{"compound": "Fe_4 cluster on α-cristobalite SiO2(101) (2.4 OSiMe3/nm², 2.4 OH/nm²)", "system": "lowest-energy structure lying parallel to the surface", "method": "r²SCAN+rVV10", "remark": "a lower flat form between the capping groups may have been missed; the flat form isn't level", "min. d(Fe–Fe), intracluster [Å]": 2.28, "shortest interatomic distance to H in the surface [Å]": 2.27, "cluster charge by Bader (QTAIM) partitioning [e]": 0.09, "sum of the Hirshfeld spin moments of the cluster atoms [μB]": 13.8, "E_adh (vs. isolated cluster at its as-adsorbed geometry, positive if bound) [eV]": 0.63}
{"compound": "3-atom iron cluster on the (111) surface of copper", "system": "lowest-energy structure lying parallel to the surface", "method": "r²SCAN+rVV10", "min. d(Fe–Fe), intracluster [Å]": 2.33, "shortest interatomic distance to Cu in the surface [Å]": 2.45, "cluster charge by Bader (QTAIM) partitioning [e]": 0.69, "sum of the Hirshfeld spin moments of the cluster atoms [μB]": 9.9, "E_adh (vs. isolated cluster at its as-adsorbed geometry, positive if bound) [eV]": 6.29}